## S1 Se3 Sn2, ultrathin sheet
r²SCAN results
electron affinity: 5.3 eV

## Cu1 F2, ultrathin sheet
GGA-PBEsol results
electron affinity: 6.8 eV